Computed values

Formula; Space group; System; Method; Remark; Result
Y₂MnSnO₆; R3; point defect Hᵢ⁰, 40-atom cell, μ_i = μ_i(pure element); optB88-vdW; doubtful: it includes the strain energy of another functional's geometry; defect formation energy 1.3 eV
ScCu9Ga2; C2/m; Hg substituting for Ga, 1 in 6; DFT-PBEsol; -; density of states N(E) averaged over approximately E_F ± 0.4 eV 0.468 states/eV per atom
PdRhAg; P2/m; -; r2SCAN+rVV10; -; average volume per atom 15 Å³/atom
La₂NiAgZn; P2₁/m; -; WC; -; density of states N(E) averaged over approximately E_F ± 0.2 eV 0.817 states/eV per atom
trigonal Ti₂C; R3̄m; point defect P_C, site fraction 1/12; DFT-r2SCAN; -; "length of lattice vector a 3.112 Å; cell length c 14.48 Å; mean dopant–neighbour distance over the 6 closest atoms 2.323 Å; relative change in volume per atom 2.232 %"
Fe2P-type Pd₂Si; -; point defect Al_Pd (11-fold site), 5.56% Al doping; DFT-r2SCAN; -; "length of lattice vector a 6.564 Å; cell length c 3.403 Å; mean dopant–neighbour distance over the 11 closest atoms 2.729 Å; relative change in volume per atom 0.335 %"
BaRhGe₃; I4mm; (100) face, 6.8 Å slab; DFT-r2SCAN; -; "average nearest-neighbor distance 2.660 Å; z_max − z_min of the slab's atomic positions 4.774 Å; separation of the closest pair of atoms 2.408 Å"
CdZnSSe; Pm; point defect Bi_S (site 1 of 4), 25% Bi doping; BEEF-vdW; -; calculated energy gap between occupied and unoccupied states 0.000 eV
LaAu₂Zn₂; I4/mmm; (100) face, 8.2 Å slab; DFT-HSE06; -; density of states N(E) averaged over approximately E_F ± 0.2 eV 0.437 states/eV per atom
MgScIrNi; F4̄3m; (110) face, 11.0 Å slab; DFT-PBEsol; -; surface energy per unit area 1.7 J/m2
HgTeCl; P1̄; ultrathin sheet, number of layers: 1; mBEEF; -; ionisation energy 5.8 eV
WIr₂Al; P4/mmm; -; DFT-PBEsol; -; "density of states N(E) averaged over approximately E_F ± 0.2 eV 0.232 states/eV per atom; Fermi-surface average of v_F 8.333 10⁵ m/s; G_VRH 175.8 GPa; aggregate Young's modulus Y (VRH) 440.7 GPa; elastic stiffness coefficient c11 591.1 GPa; elastic stiffness coefficient c12 128.1 GPa"
TlIn₄I₅; Immm; (100) face, 4.8 Å slab; WC; doubtful: it includes the strain energy of another functional's geometry; surface energy per unit area 0.1 J/m2
Au₂AgIn; I4̄m2; (100) face, 4.1 Å slab; PET-OMAD-S (machine-learned potential); -; surface energy per unit area 1.0 J/m2
Co₃RhAs₄S₄; R3; -; DFT-PBEsol; -; E_form -0.6 eV per atom
Co₂B; I4/mcm; point defect Ge_Co, site fraction 1/16; DFT-HSE06; doubtful: the cells may be in different spin or electronic states, so their differences needn't come from the stated change; ΔE_sub 0.1 eV
Ti₂Te₃; R3̄; -; HISS; -; density of states N(E) averaged over approximately E_F ± 0.4 eV 0.451 states/eV per atom
CaPd4Ge2; P42/mnm; (001) surface, 5.8 Å film; r2SCAN-L; -; E_vac − E_F 4.0 eV
Hf₂SSe₃; Pmn2₁; ultrathin sheet, 2 layers thick; rVV10; -; conduction-band effective mass 0.35 m_e
ScTi₃In₃; P6₃/m; (0001) face, 11.7 Å slab; MS0; doubtful: it includes the strain energy of another functional's geometry; surface energy per unit area 1.3 J/m2
Ag₅SnSe₆; C2/m; -; DFT-PBEsol; without LO-TO splitting; highest Γ-point phonon frequency 189 cm-1
Ba2N2Cl; C2/c; -; DFT-HSE06; -; calculated E_g 0.0 eV
HfTiS₄; C2/m; ultrathin sheet, number of layers: 1; HSE06+D3; -; calculated minimum direct band gap 1.286 eV
Cs₄HgP₂; R3̄m; -; DFT-HSE06; -; "length of lattice vector a 6.248 Å; cell length c 28.38 Å; D_calc 4.123 g/cm^3; average nearest-neighbor distance 3.089 Å; separation of the closest pair of atoms 2.397 Å"
NiAg₇; Fmmm; -; HSE12s; -; calculated E_g 0.0 eV
MgAl₂O₄ spinel; -; point defect Hg_Al, site fraction 1/16; WC; doubtful: it includes the strain energy of another functional's geometry; ΔE_sub 8.8 eV
RaAg₂SnSe₄; I222; (001) face, 8.5 Å slab; r2SCAN+SOC; doubtful: it includes the strain energy of another functional's geometry; surface energy per unit area 0.3 J/m2
Mg7ZnO8; P4/mmm; Ag substituting for Mg (site 4 of 4), 1 in 28; AM05; -; "net spin magnetisation per cell 1 μ_B; maximum local spin moment 0.386 μ_B"
K3CrH6; Fm-3m; -; HSE12s; -; calculated E_g 5.1 eV
Sr₇Pd₂Ag₂; Imm2; -; mBEEF; -; density of states N(E) averaged over approximately E_F ± 0.4 eV 0.591 states/eV per atom
Zr₃Co₂In₃; P31m; point defect Nᵢ⁰, 24-atom cell, μ_i = μ_i(pure element); r2SCAN+rVV10+SOC; doubtful: it includes the strain energy of another functional's geometry; defect formation energy -2.0 eV
Ni₂AuInSb; P3m1; (112̄0) face, 6.3 Å slab; DFT (LDA); doubtful: it includes the strain energy of another functional's geometry; surface energy per unit area 1.4 J/m2